With PBEsol, we obtain for W substituting for Si at the (113) twin boundary in C54 TiSi2 (1.4 solute atoms per nm², with a the shortest axis and c the longest) (remark: not checked against measurements) a ΔE$_{seg}$, most stable site, referenced to the like site in bulk TiSi$_{2}$ (negative for binding) of -1.77 eV.

Calculations on the reaction CH3* → CH2* + H* on Ir(211) precovered with 8.2 CH3 per nm² (1.09 nm² cell) with harmonic transition-state theory on RPBE//rev-vdW-DF2 (remark: the barrier may be too high, as the path starts above the reactants' lowest state) yield a base-10 logarithm of the forward reaction rate constant in s⁻¹ at 200 °C of 7.1, a base-10 logarithm of the forward reaction rate constant in s⁻¹ at 300 °C of 8.2 and a base-10 logarithm of the forward reaction rate constant in s⁻¹ at 400 °C of 8.9.

With DD-RSH-CAM, we obtain for substitutional selenium on the oxygen site (Se$_{\mathrm{O}}$) in cubic perovskite strontium titanate a transition level ε(4+/2+) measured from the VBM of 2.07 eV, a transition level ε(4+/2+) measured down from the CBM of 2.20 eV, a transition level ε(2+/0) measured from the VBM of 2.13 eV and a transition level ε(2+/0) measured down from the CBM of 2.14 eV.

Calculations on substitutional tin on the indium site next to an indium vacancy defect (Sn$_{\mathrm{In}}$–Vac$_{\mathrm{In}}$) in zinc-blende indium phosphide (space group F$\bar{4}$3m, cubic) (lowest formation energy configuration for each q) with HSE06 yield a lowest principal value of the elastic dipole tensor for q = -2, E$_{F}$ = E$_{VBM}$ (positive = expansive) of -9.4 eV, a second-largest principal value of the elastic dipole tensor P$_{ij}$ at q = -2 with the Fermi level at the valence band edge (positive sign for expansion) of -9.3 eV and a maximum eigenvalue of the elastic dipole tensor P$_{ij}$ for q = -2 and E$_{F}$ = E$_{VBM}$ (positive = expansive) of -8.5 eV.

With r2SCAN+rVV10, we obtain for the band of the Si-O stretch of OH bonded to Si (mixed with the motion of the slab's own bonds; the higher in wavenumber of 2 such; one mode per cell) at the reacting site after the step O-H* + SiMe3(NMe2) → O-SiMe3* + HNMe2 on α-quartz SiO$_{2}$(0001) slab with geminal silanols at 9.7 per nm² (cell covering 1.4 square nanometres) (remark: the product may have lower forms) a mean internuclear distance r of the bonds taking part in the stretch of 1.602 angstrom, a longitudinal interatomic force constant (Cartesian IFC) of the bond of 30.1 eV/Å² and a relative weight of the specified vibration in the band of 77 %.

Calculations on the reaction AlH3(N(CH3)3)* → AlH2(N(CH3)3)* + H* on Al/Ni-terminated NiAl(110) precovered with 0.6 iPr-amd per nm² (1.64 nm² cell, iPr-amd: N,N'-diisopropylacetamidinate) with r2SCAN+rVV10//rev-vdW-DF2 (remark: the same calculation in rev-vdW-DF2 missed its lab check on clean surfaces' barriers) yield an activation energy (E$_{a}$) relative to the adsorbed reactant state of 0.07 eV and an apparent activation energy relative to the gas-phase reactant of -2.19 eV.

With r²SCAN, we obtain for an O atom (bonded to 1 In, 1 Ga and 1 Zn; 3.63 Å from the defect) at an O vacancy with one H 2.5 Å away (charge -1; as H on metal; the missing O was bonded to 2 Ga and 1 Zn; the metals nearest to the vacant site are Ga at 1.4 Å, Zn at 1.6 Å, Ga at 2.9 Å, Ga at 3.4 Å and Zn at 3.4 Å) in amorphous In-Ga-Zn oxide (In:Ga:Zn = 2:3:1) (remark: such values missed their lab check; a learned potential made the glass; metals trap two of the electrons, and in HSE06 such forms are almost never as stable as charge +1) an electric quadrupole coupling constant C_Q of the O-17 nucleus of 5.96 MHz and an EFG tensor asymmetry of 0.33.

Calculations on an O atom (bonded to 1 C at 1.42 Å and 1 Si at 1.68 Å with an angle of 116°; 1.4 Å from the defect's centre; 0.4 Å into the amorphous SiO2 from the interface) at a Si vacancy (charge +1; spin moment 1 μB; 0.7 Å into the 4H-SiC from the interface) in a stack of SiO$_{2}$ on (11$\bar{2}$0) 4H-SiC with PBEsol ΔSCF on HSE06 geometries (remark: atoms' shifts narrowly missed their lab check; one small model of the interface; the mean of any spin-split line; includes a wider rearrangement of the stack; atoms move off their sites) yield an O 1s binding energy shift with respect to the same atom without the defect of 0.82 eV.

Calculations on a Ga atom (bonded to 4 O; 3.41 Å from the defect) at an O vacancy holding two H (charge 0; as two H on metals; the missing O was bonded to 1 In, 1 Ga and 1 Zn; nearest metals Ga at 1.7 Å, Zn at 2.0 Å, In at 2.6 Å, Zn at 3.0 Å and In at 3.6 Å) in InGaZnO$_{4}$ (amorphous, low density, 5.24 g/cm³) with r²SCAN (remark: not checked against measurements; a learned potential made the glass; includes a lasting rearrangement of the glass; with the core hole its sign may differ) yield a Ga 1s binding energy shift without final-state effects, relative to the Ga average in the defect-free film of -0.12 eV and a Ga 1s BE shift (initial state only, same atom, defective minus pristine) of 0.04 eV.

With r²SCAN, we obtain for layered hexagonal (held flat) Al0.75Sc0.25N with C on 2.08% of the anion sites and O on 2.08% of the anion sites (unstressed, disorder represented by a single Al$_{36}$Sc$_{12}$CN$_{46}$O quasirandom cell) (remark: not checked against measurements) a lattice parameter a of 3.393 angstrom and a lattice constant c of 4.282 angstrom.

With optB88-vdW//rev-vdW-DF2, we obtain for the reaction Rh(cod)(Cp)* → Rh(cyclo[CCH2CH2CHCHCH2CH2CH])(Cp)* + H* on Rh(211) precovered with 1.1 (Cp) per nm² (1.78 nm² cell, cod: 1,5-cyclooctadiene) (remark: the same calculation in rev-vdW-DF2 missed its lab check on clean surfaces' barriers; an adsorbate's ring lies on the surface, and has nearly left its metal) an activation energy (E$_{a}$) relative to the adsorbed reactant state of 0.86 eV.

With PBEsol on r2SCAN+rVV10 geometries, we obtain for a free-standing (101) film of 6 cation layers cut from tetragonal (P42/nmc) Hf0.5Zr0.5O2 (indexed on a 3.6 × 3.6 × 5.2 Å cell, Hf and Zr in alternate planes, bare, doped with 1 N for O and 1 F for O per 45 Å² cell, dopants in the second cation layer) (remark: the same calculation in r2SCAN+rVV10 missed its lab check; the doped film is only metastable; the doped film is only metastable with the dopants in the middle) a segregation energy relative to the middle of the film (negative if favorable) of -0.326 eV per N.

Calculations on substitutional zirconium on the lanthanum site next to the oxygen self-interstitial (Zr$_{\mathrm{La}}$–O$_{\mathrm{i}}$) in hexagonal lanthanum oxide (charge +2, at a 6-fold site of O, C1 symmetry, local vibrational mode: the only one found about its light atoms, mainly a stretch of O-O) with r²SCAN (remark: its lab check passed, but had no case like this) yield a change in harmonic vibrational frequency upon ¹⁸O labeling of the ¹⁶O atom of the defect of -27.2 cm⁻¹ and a harmonic ¹⁶O → ¹⁸O isotope shift for an O atom 1.37 Å from the defect O atom of -29.1 cm⁻¹.

With LAK on r2SCAN geometries, we obtain for an In atom (bonded to 5 O; 3.13 Å from the defect) at an O vacancy holding one H (charge -1; as H on metal; the missing O was bonded to 4 In; nearest metals In at 1.9 Å, In at 2.2 Å, In at 2.4 Å, In at 2.4 Å and In at 3.4 Å) in amorphous In2O3 (remark: such values missed their lab check, which had only other elements; a learned potential made the glass; it may ionize in a larger cell; metals trap two of the electrons, and in HSE06 such forms are almost never as stable as charge +1; includes a lasting rearrangement of the glass) a ¹¹⁵In NMR quadrupolar coupling parameter C_Q of 246 MHz.

Calculations on Hf migration by the vacancy mechanism in TiN (space group Fm-3m) (on Ti's site, paired with a vacancy of Ti) with RPBE on r2SCAN geometries (remark: not checked against measurements) yield a solute–vacancy binding enthalpy at 0 K (positive when the pair is bound) of 0.15 eV.

Calculations on a substitutional platinum dopant next to an interstitial oxygen atom (Pt$_{\mathrm{Si}}$–O$_{\mathrm{i}}$) in diamond cubic silicon (space group Fd$\bar{3}$m, cubic) (lowest formation energy configuration for each q) with r²SCAN yield a transition level ε(0/−) measured from the VBM of 0.73 eV, a pressure coefficient of the energy separation from the VBM up to the (0/-1) level of 2 meV/GPa and a ∂(E$_{CBM}$ − ε(0/-1))/∂P of -20 meV/GPa.